Simulation summary

We ran r2SCAN+rVV10 on CsPdH4 in No. 63 (wavelength: 633, thickness: 10) and found that its color coordinate b* is 20, its chroma √(a*² + b*²) is 27, its α_sol (flat surface) is 69 %, its light transmittance τ_v for a 10-nm-thick layer is 93 % and its width of the hyperbolic energy window is 1.84 eV.

When Mg3Pd3SnSb2 in No. 156 (wavelength: 633, thickness: 10) is calculated with PBEsol, the color coordinate b* is -6, the chroma √(a*² + b*²) is 49, the α_sol (flat surface) is 32 %, the light transmittance τ_v of a layer of thickness 10 nm under daylight illumination is 75 %, the width of the hyperbolic energy window is 0.00 eV and the reflectivity difference ΔR between polarisations at λ = 633 nm is 4 points.

When Pd3IrTe4 in No. 164 (wavelength: 633, thickness: 10) is calculated with r2SCAN, the color coordinate b* is 8, the chroma √(a*² + b*²) is 8, the α_sol (flat surface) is 33 %, the light transmittance τ_v of a layer of thickness 10 nm under daylight illumination is 34 %, the width of the hyperbolic energy window is 0.00 eV and the reflectivity difference ΔR between polarisations at λ = 633 nm is 7 points.

When Sr2PtGaGe2 in P-6m2 (wavelength: 633, thickness: 10) is calculated with r2SCAN+rVV10, the color coordinate b* is -2, the chroma √(a*² + b*²) is 6, the α_sol (flat surface) is 51 %, the light transmittance τ_v of a layer of thickness 10 nm under daylight illumination is 40 %, the width of the hyperbolic energy window is 0.00 eV and the reflectivity difference ΔR between polarisations at λ = 633 nm is 19 points.

We ran PBEsol on MgPd2Ga in No. 225 (wavelength: 633, thickness: 10) and found that its color coordinate b* is 24, its chroma √(a*² + b*²) is 26, its α_sol (flat surface) is 28 %, its light transmittance τ_v of a layer of thickness 10 nm under daylight illumination is 58 %, its width of the hyperbolic energy window is 0.00 eV and its reflectivity difference ΔR between polarisations at λ = 633 nm is 0 points.

We ran PBEsol on LiSnSb in No. 216 (wavelength: 300, thickness: 10) and found that its color coordinate b* is 2, its chroma √(a*² + b*²) is 2, its α_sol (flat surface) is 10 %, its light transmittance τ_v for a 10-nm-thick layer is 25 % and its width of the hyperbolic energy window is 0.00 eV.

When Sr2CdZn3 in No. 187 (wavelength: 555, thickness: 10) is calculated with PBEsol, the color coordinate b* is 12, the chroma √(a*² + b*²) is 13, the α_sol (flat surface) is 29 %, the light transmittance τ_v of a layer of thickness 10 nm under daylight illumination is 51 %, the width of the hyperbolic energy window is 0.00 eV and the reflectivity difference ΔR between polarisations at λ = 555 nm is 43 points.

We ran PBEsol on Pd3Pt2ZnSe in Pmm2 (wavelength: 633, thickness: 10) and found that its color coordinate b* is 4, its chroma √(a*² + b*²) is 5, its α_sol (flat surface) is 33 %, its light transmittance τ_v of a layer of thickness 10 nm under daylight illumination is 21 %, its width of the hyperbolic energy window is 0.00 eV and its reflectivity difference ΔR between polarisations at λ = 633 nm is 3 points.

When V6Si5 in No. 72 (wavelength: 633, thickness: 10) is calculated with r2SCAN, the color coordinate b* is 3, the chroma √(a*² + b*²) is 3, the α_sol (flat surface) is 45 %, the light transmittance τ_v of a layer of thickness 10 nm under daylight illumination is 22 %, the width of the hyperbolic energy window is 0.00 eV and the reflectivity difference ΔR between polarisations at λ = 633 nm is 3 points.

We ran PBEsol on BaMg2In2 in No. 139 (wavelength: 300, thickness: 10) and found that its color coordinate b* is 6, its chroma √(a*² + b*²) is 7, its α_sol (flat surface) is 40 %, its light transmittance τ_v of a layer of thickness 10 nm under daylight illumination is 31 %, its width of the hyperbolic energy window is 0.00 eV and its reflectivity difference ΔR between polarisations at λ = 300 nm is 5 points.

When NaLiAu in No. 62 (wavelength: 633, thickness: 10) is calculated with PBE, the color coordinate b* is 46, the chroma √(a*² + b*²) is 47, the α_sol (flat surface) is 32 %, the light transmittance τ_v of a layer of thickness 10 nm under daylight illumination is 67 %, the width of the hyperbolic energy window is 0.00 eV and the reflectivity difference ΔR between polarisations at λ = 633 nm is 6 points.

When MgPdPt3In3 in No. 166 (wavelength: 633, thickness: 10) is calculated with PBEsol, the color coordinate b* is 2, the chroma √(a*² + b*²) is 4, the α_sol (flat surface) is 31 %, the light transmittance τ_v of a layer of thickness 10 nm under daylight illumination is 36 %, the width of the hyperbolic energy window is 0.00 eV and the reflectivity difference ΔR between polarisations at λ = 633 nm is 5 points.

When Li2Hg2Al in No. 107 (wavelength: 350, thickness: 10) is calculated with PBEsol, the color coordinate b* is 1, the chroma √(a*² + b*²) is 2, the α_sol (flat surface) is 18 %, the light transmittance τ_v of a layer of thickness 10 nm under daylight illumination is 18 %, the width of the hyperbolic energy window is 0.00 eV and the reflectivity difference ΔR between polarisations at λ = 350 nm is 7 points.

We ran PBEsol on Li5Mg2In2Al in No. 166 (wavelength: 300, thickness: 10) and found that its color coordinate b* is 1, its chroma √(a*² + b*²) is 3, its α_sol (flat surface) is 26 %, its light transmittance τ_v of a layer of thickness 10 nm under daylight illumination is 16 %, its width of the hyperbolic energy window is 0.00 eV and its reflectivity difference ΔR between polarisations at λ = 300 nm is 0 points.

When Ca2MgCuSb4 in No. 115 (wavelength: 633, thickness: 10) is calculated with PBEsol, the color coordinate b* is -8, the chroma √(a*² + b*²) is 12, the α_sol (flat surface) is 45 %, the light transmittance τ_v of a layer of thickness 10 nm under daylight illumination is 44 %, the width of the hyperbolic energy window is 0.64 eV and the reflectivity difference ΔR between polarisations at λ = 633 nm is 1 points.

When C15 Laves phase BaPt2 (wavelength: 633, thickness: 10) is calculated with PBEsol, the color coordinate b* is 23, the chroma √(a*² + b*²) is 24, the α_sol (flat surface) is 46 %, the light transmittance τ_v of a layer of thickness 10 nm under daylight illumination is 21 %, the width of the hyperbolic energy window is 0.00 eV and the reflectivity difference ΔR between polarisations at λ = 633 nm is 0 points.

When MgHfRh2 in No. 225 (wavelength: 633, thickness: 10) is calculated with PBEsol, the color coordinate b* is -7, the chroma √(a*² + b*²) is 8, the α_sol (flat surface) is 41 %, the light transmittance τ_v of a layer of thickness 10 nm under daylight illumination is 44 %, the width of the hyperbolic energy window is 0.00 eV and the reflectivity difference ΔR between polarisations at λ = 633 nm is 0 points.

When NaBaSb6 in No. 225 (wavelength: 633, thickness: 10) is calculated with PBEsol, the color coordinate b* is 2, the chroma √(a*² + b*²) is 2, the α_sol (flat surface) is 20 %, the light transmittance τ_v of a layer of thickness 10 nm under daylight illumination is 21 %, the width of the hyperbolic energy window is 0.00 eV and the reflectivity difference ΔR between polarisations at λ = 633 nm is 0 points.

We ran PBEsol on Li2Y3O5 in No. 12 (wavelength: 633, thickness: 200) and found that its color coordinate b* is 28, its chroma √(a*² + b*²) is 34, its α_sol (flat surface) is 64 %, its light transmittance τ_v of a layer of thickness 200 nm under daylight illumination is 5 %, its width of the hyperbolic energy window is 1.19 eV and its reflectivity difference ΔR between polarisations at λ = 633 nm is 64 points.

We ran PBEsol on Ag4TeS7 in No. 146 (wavelength: 633, thickness: 200) and found that its color coordinate b* is -6, its chroma √(a*² + b*²) is 6, its α_sol (flat surface) is 57 %, its light transmittance τ_v of a layer of thickness 200 nm under daylight illumination is 1 %, its width of the hyperbolic energy window is 0.00 eV and its reflectivity difference ΔR between polarisations at λ = 633 nm is 5 points.

When SrSnGe2 in No. 123 (wavelength: 532, thickness: 10) is calculated with PBEsol, the color coordinate b* is 0.00, the chroma √(a*² + b*²) is 0.00, the α_sol (flat surface) is 19 %, the light transmittance τ_v of a layer of thickness 10 nm under daylight illumination is 16 %, the width of the hyperbolic energy window is 0.00 eV and the reflectivity difference ΔR between polarisations at λ = 532 nm is 2 points.

We ran PBEsol on Sc2Cd6SnC in No. 160 (wavelength: 532, thickness: 10) and found that its color coordinate b* is 2, its chroma √(a*² + b*²) is 4, its α_sol (flat surface) is 19 %, its light transmittance τ_v of a layer of thickness 10 nm under daylight illumination is 19 %, its width of the hyperbolic energy window is 0.00 eV and its reflectivity difference ΔR between polarisations at λ = 532 nm is 8 points.

When Nb2In7C in No. 166 (wavelength: 633, thickness: 10) is calculated with PBEsol, the color coordinate b* is 0.00, the chroma √(a*² + b*²) is 0.00, the α_sol (flat surface) is 19 %, the light transmittance τ_v of a layer of thickness 10 nm under daylight illumination is 12 %, the width of the hyperbolic energy window is 0.00 eV and the reflectivity difference ΔR between polarisations at λ = 633 nm is 8 points.

When HgCd2 in No. 139 (wavelength: 886, thickness: 10) is calculated with r2SCAN, the color coordinate b* is -4, the chroma √(a*² + b*²) is 5, the α_sol (flat surface) is 19 %, the light transmittance τ_v of a layer of thickness 10 nm under daylight illumination is 15 %, the width of the hyperbolic energy window is 0.00 eV and the reflectivity difference ΔR between polarisations at λ = 886 nm is 2 points.